a learned potential, on a structure that it relaxed and DFT didn't run on Ta3AlC2 MAX phase, partner: Cu(111) finished: work of adhesion to Cu(111) from a machine-learning potential (structure relaxed with the potential, not with DFT) = 4.09 J/m²